crystal	symmetry	system	method	mean distance from C to 2 N neighbours (for the defect's C) [Å]
h-BN	P63/mmc	Al on B's site next to C on B's site, at the measured lattice, charge 0, C1 symmetry	RPBE	1.382